{"formula": "C4CrNb3", "sg": "Pm-3m", "case": "(001) plane strained biaxially by -1%", "xc": "LAK", "density of states within about 0.2 eV of the Fermi level [states/eV per atom]": 0.283, "spin polarisation near the Fermi level [%]": -0.07, "largest spin moment on one atom [μB]": 2.488}
{"formula": "Al2P", "sg": "P-3m1", "xc": "r2SCAN meta-GGA", "density of states within about 0.2 eV of the Fermi level [states/eV per atom]": 0.363}
{"formula": "Ag2CdTe4V", "sg": "I-42m", "xc": "DFT (PBEsol)", "density of states within about 0.2 eV of the Fermi level [states/eV per atom]": 0.384, "spin polarisation near the Fermi level [%]": 98.48, "shear modulus (Hill average) [GPa]": 9.32, "Young's modulus (Hill average) [GPa]": 26.27, "elastic constant C11 [GPa]": 59.95, "elastic constant C12 [GPa]": 46.14}
{"formula": "C3Nb4Ta2", "sg": "P-3m1", "xc": "DFT-LDA", "density of states within about 0.2 eV of the Fermi level [states/eV per atom]": 0.357}